Calculations on the (100) facet of baddeleyite-type TaNO (4.9 Å film) with HSE06 hybrid DFT yield an E_vac − E_VBM of 7.4 eV.

With DFT-LDA, we obtain for hexagonal BaMg6Ag3Au intermetallic (space group P-6m2, hexagonal) (remark: doubtful: it includes the strain energy of another functional's geometry) a formation enthalpy of -0.3 eV/atom.

With r2SCAN+rVV10, we obtain for a Fe-for-Cu substitution (Fe_Cu) (site 1 of 2) in luzonite Cu3AsS4 (1 in 12) an electronic density of states near the Fermi level (within about 0.4 eV) of 0.232 states/eV per atom, a spin polarization around the Fermi energy of -7.44 %, a total magnetic moment per cell of 3.67 Bohr magnetons and a maximum local spin moment of 3.232 Bohr magnetons.

With r2SCAN+D4, we obtain for monoclinic B3 Ga10 Mg2 N3 P12 (space group Cm, monoclinic) (far pair) (remark: doubtful: it includes the strain energy of another functional's geometry) a pair interaction energy E_int (negative values indicate attraction) of 1.862 eV.